Simulation summary

OsAl (space group Pm-3m), free-standing 1.91 nm thick (110) film, 9 atomic layers / PBEsol + non-self-consistent spin-orbit coupling on rescaled r2SCAN geometries / density of states at the Fermi level: 0.703 states/(eV atom)
α-cristobalite SiO2(101) with 4.9 OCH3 per nm², etch step (*O)3Si(OCH3) + H2O(g) → (*O)2Si(OCH3)(OH) + *OH (H2O breaking the Si-O back bond), simulation cell of 1.63 nm² / HSE06-D3(BJ)//r2SCAN+rVV10 (remark: r2SCAN+rVV10 missed its lab check on barriers) / reaction barrier measured from the adsorbed initial state: 1.80 eV / TS energy relative to isolated reactants: 1.41 eV / ΔE‡_rev: 1.09 eV
a-InGaZnO (In:Ga:Zn = 2:3:1), O atom (bonded to 2 In and 2 Ga; 3.38 Å from the defect) at interstitial H (charge +1; as a hydroxyl; nearest metals Ga at 2.4 Å, Ga at 2.5 Å, Ga at 2.9 Å, Ga at 2.9 Å and In at 3.4 Å) / LAK on r2SCAN geometries (remark: such values missed their lab check; a learned potential made the glass) / nuclear quadrupole coupling constant C_Q of ¹⁷O: -3.63 MHz
free-standing Hf0.5Zr0.5O2 slab (parent phase: monoclinic P21/c, orientation: (001), cation layers: 6), Hf and Zr in alternate planes, 2×1 cell, bare, doped with 1 La for Hf and 1 F for O per 53 Å² cell, dopants in the middle layers / r2SCAN+rVV10 (remark: not checked against measurements) / average bond-vector distortion on doping, cation layer 1 counted from the higher-vacuum-level face of the undoped film: 0.14 angstrom / average bond-vector distortion on doping, cation layer 2 counted from the higher-vacuum-level face of the undoped film: 0.25 angstrom / average bond-vector distortion on doping, cation layer 3 counted from the higher-vacuum-level face of the undoped film: 0.28 angstrom / average bond-vector distortion on doping, cation layer 4 counted from the higher-vacuum-level face of the undoped film: 0.13 angstrom / average bond-vector distortion on doping, cation layer 5 counted from the higher-vacuum-level face of the undoped film: 0.07 angstrom / average bond-vector distortion on doping, cation layer 6 counted from the higher-vacuum-level face of the undoped film: 0.04 angstrom
InAs:Ca (F-43m, N_Ca = 5.6×10²⁰ cm⁻³, 3.12% of In sites), periodic impurity array (q = 0), undoped r2SCAN+rVV10 latt. params., w/o SOC / r²SCAN (remark: the same calculation in HSE06 missed its lab check) / calculated Eg(doped) − Eg(undoped), taken between host-like band edges: 0.105 eV
Al(111) clean surface, reaction NH3 → NH2* + H* (dissociative adsorption), A = 1.10 nm² per surface cell / RPBE//r2SCAN+rVV10 (remark: r2SCAN+rVV10 missed its lab check on barriers) / activation energy with respect to the adsorbed reactant: 1.37 eV / ETS relative to separated reactants: 1.01 eV / backward reaction barrier: 0.58 eV
subsurface interstitial F under the Al/Ru-terminated RuAl(110) surface, the most weakly bound atom of an adsorbed layer of 5.3 F atoms/nm² (4 per cell), with the others left on the surface, most stable site 2.15 to 4.3 Å deep / rev-vdW-DF2 (remark: this method missed its lab check on pure metals; metastable, as a structure with a displaced host atom lies over 1 eV lower) / energy relative to adsorbed F: 3.78 eV
wurtzite AlN co-doped with Ca (8.33% of cation sites) and Sn (8.33% of cation sites), σ = 0, Al40Ca4Sn4N48 SQS (one configuration), lowest path found for P reversal of 48 f.u., no constraint on the path / HSE06 on r2SCAN+rVV10 geometries (remark: not checked against measurements) / ferroelectric switching barrier: 74.0 meV per formula unit